compound; case; theory; remark; result
non-crystalline SiO₂ carrying 4.1 OH per nm² of surface; "C atom (in C11H24HfN3; bonded to H, 2 C and Hf; one of 5 alike) of reacted HfCp(NMe2)3 (turned into C11H24HfN3 (with H from the slab, on O)), coverage 0.69 per nm²"; r²SCAN on r²SCAN+rVV10 geometries; "one small patch, and a learned potential made the glass; the surface is metastable, as it has a lower form; other products may be lower"; "Bader atomic charge q(C) in the electronic ground state -0.09 e; C Bader charge (core-hole state, incl. hole charge) -1.26 e; Bader electrons gained by the adsorbate upon core-hole creation (overestimates the charge transfer) 0.09"
distorted form of the adsorbate-free c-TaN(100) surface; "C atom (in C3H10NSi; bonded to 3 H and Si; one of 2 alike) of reacted SiMe3(NHSiMe3) (split into C3H10NSi (on Ta) and C3H9Si (on Ta)), coverage 0.65 per nm²"; r²SCAN on r²SCAN+rVV10 geometries; "the thin slab distorts; the surface is metastable, as it has a lower form; other products may be lower"; "Bader atomic charge q(C) in the electronic ground state -0.72 e; range (max − min) of C 1s shifts over like atoms in the initial-state approximation 0.05 eV"
non-crystalline HfO₂ carrying 6.7 OH per nm² of surface; "C atom (bonded to 3 H and In; one of 3 alike) of intact adsorbed InMe3, coverage 0.84 per nm²"; r²SCAN on r²SCAN+rVV10 geometries; one small patch, and a learned potential made the glass; "Bader atomic charge q(C) in the electronic ground state -0.34 e; C Bader charge (core-hole state, incl. hole charge) -1.21 e; Bader electrons gained by the adsorbate upon core-hole creation (overestimates the charge transfer) 0.09; range (max − min) of C 1s shifts over like atoms in the initial-state approximation 0.20 eV"
bare Ir(111); "C atom (in CH3; bonded to 3 H, and to Ir of the surface) of the adsorbed product of the step GaMe3 → GaMe2* + Me*, coverage 0.98 per nm²"; r²SCAN on r²SCAN+rVV10 geometries; the product may have lower forms; "Bader atomic charge q(C) in the electronic ground state -0.13 e; C Bader charge (core-hole state, incl. hole charge) -1.11 e; Bader electrons gained by the adsorbate upon core-hole creation (overestimates the charge transfer) 0.74"
(OH + H)/Si(100)-(2×1) (one pair per dimer, all OH on one side of the row); "C atom (in C5H9N2, which has no bond to the surface; bonded to H, C and N; one of 2 alike) of reacted 1,3-dimethylimidazol-2-ylidene (turned into C5H9N2 (with H from the slab, with no bond to the surface)), coverage 0.85 per nm²"; r²SCAN on r²SCAN+rVV10 geometries; other products may be lower; Bader atomic charge q(C) in the electronic ground state 0.42 e
(0001)-oriented α-Al₂O₃ with its surface hydroxylated to 15.3 bridging OH per nm²; "C atom (bonded to 3 H and C; one of 8 alike) of intact adsorbed Ti(OiPr)4, coverage 0.73 per nm²"; r²SCAN on r²SCAN+rVV10 geometries; -; "Bader atomic charge q(C) in the electronic ground state 0.03 e; C Bader charge (core-hole state, incl. hole charge) -1.09 e; Bader electrons gained by the adsorbate upon core-hole creation (overestimates the charge transfer) 0.08; range (max − min) of C 1s shifts over like atoms in the initial-state approximation 0.53 eV"
Ru(0001), with a quarter layer of O in hcp hollows (2×2); "C atom (in C2H5; bonded to 3 H and C) of reacted RuCpEt(CO)2 (split into C7H5O2Ru (on Ru) and C2H5 (on Ru)), coverage 0.99 per nm²"; r²SCAN on r²SCAN+rVV10 geometries; other products may be lower; "Bader atomic charge q(C) in the electronic ground state -0.02 e; C Bader charge (core-hole state, incl. hole charge) -1.10 e; Bader electrons gained by the adsorbate upon core-hole creation (overestimates the charge transfer) 0.64"
fully oxygen-covered TiN(111), with the O adatoms extending the N sublattice and a third of them carrying H; "C atom (in C4HF5, which has no bond to the surface; bonded to 2 C and F) of reacted hexafluorobutadiene (split into C4HF5 (with H from the slab, with no bond to the surface) and HF (with H from the slab, with no bond to the surface)), coverage 1.08 per nm²"; r²SCAN on r²SCAN+rVV10 geometries; "an idealized termination; other products may be lower; a charge-transfer final state, so the main line may lie higher"; "C Bader charge (core-hole state, incl. hole charge) -0.49 e; Bader electrons gained by the adsorbate upon core-hole creation (overestimates the charge transfer) 0.57"
clean Mo(110); "C atom (in C4H10Al; bonded to 2 H, C and Al, and to Mo of the surface) of reacted AlEt3 (split into C4H10Al (on Mo) and C2H5 (on Mo)), coverage 0.89 per nm²"; r²SCAN on r²SCAN+rVV10 geometries; other products may be lower; "Bader atomic charge q(C) in the electronic ground state -0.69 e; C Bader charge (core-hole state, incl. hole charge) -1.35 e; Bader electrons gained by the adsorbate upon core-hole creation (overestimates the charge transfer) 0.70"
4H-silicon carbide; interstitial silicon, 4H polytype, charge 0, on the Si site with 4 C at 1.89 to 1.90 Å; r2SCAN meta-GGA; -; "mean Bader charge per atom for 2 C atoms lying 3.5 Å from the defect center -2.69 e; q_Bader(C) for one atom 3.7 Å from the defect center -2.71 e"
bare CoSi2(111), ending in a Si-Co-Si trilayer; "C atom (in C6H18N3Sn; bonded to 3 H and N; one of 6 alike) of reacted Sn(NMe2)4 (split into C6H18N3Sn (on Co and Si) and C2H6N (on Si)), coverage 0.91 per nm²"; r²SCAN on r²SCAN+rVV10 geometries; other products may be lower; "Bader atomic charge q(C) in the electronic ground state 0.29 e; C Bader charge (core-hole state, incl. hole charge) -0.81 e; Bader electrons gained by the adsorbate upon core-hole creation (overestimates the charge transfer) 0.54; range (max − min) of C 1s shifts over like atoms in the initial-state approximation 0.27 eV"
bare AlN(10-10) surface; "C atom (bonded to 3 H and Si; C-Si 1.85 Å) of intact adsorbed SiMe2(NMe2)2, coverage 1.08 per nm²"; r²SCAN on r²SCAN+rVV10 geometries; at best metastable, as a reacted form is lower; "Bader atomic charge q(C) in the electronic ground state -0.80 e; C Bader charge (core-hole state, incl. hole charge) -1.46 e; Bader electrons gained by the adsorbate upon core-hole creation (overestimates the charge transfer) 0.14"
clean Rh(111); "C atom (in CO; bonded to O, and to 3 Rh of the surface) of the adsorbed product of the step CoCp(CO)2 → Co(C5H5)(CO)* + CO*, coverage 1.01 per nm²"; r²SCAN on r²SCAN+rVV10 geometries; the product may have lower forms; "Bader atomic charge q(C) in the electronic ground state 0.76 e; C Bader charge (core-hole state, incl. hole charge) 0.05 e; Bader electrons gained by the adsorbate upon core-hole creation (overestimates the charge transfer) 1.17"
clean NiSi(010) (Pnma setting, b the shortest axis); C atom (bonded to H, C and S, and to Si of the surface) of intact adsorbed thiophene, coverage 0.89 per nm²; r²SCAN on r²SCAN+rVV10 geometries; "the thin slab distorts; the surface is metastable, as it has a lower form"; "Bader atomic charge q(C) in the electronic ground state -0.64 e; C Bader charge (core-hole state, incl. hole charge) -1.23 e; Bader electrons gained by the adsorbate upon core-hole creation (overestimates the charge transfer) 0.71"
amorphous InGaZnO4 with 6.9 OH per nm²; "C atom (in CO; bonded to O, and to O and In of the surface) of reacted CO (turned into CHO2 (with OH from the slab, on In and Zn)), coverage 0.86 per nm²"; r²SCAN on r²SCAN+rVV10 geometries; "one small patch, and a learned potential made the glass; the surface is metastable, as it has a lower form; other products may be lower; less sure, as electrons probably drifted into a level that the hole pulls down"; "C Bader charge (core-hole state, incl. hole charge) 0.46 e; Bader electrons gained by the adsorbate upon core-hole creation (overestimates the charge transfer) 1.10"
bare Cu(111); "C atom (in CO; bonded to O, and to Cu of the surface) of reacted Cr(CO)6 (split into C5CrO5 (on Cu) and CO (on Cu)), coverage 1.14 per nm²"; r²SCAN on r²SCAN+rVV10 geometries; other products may be lower; "Bader atomic charge q(C) in the electronic ground state 0.98 e; C Bader charge (core-hole state, incl. hole charge) 0.31 e; Bader electrons gained by the adsorbate upon core-hole creation (overestimates the charge transfer) 1.12"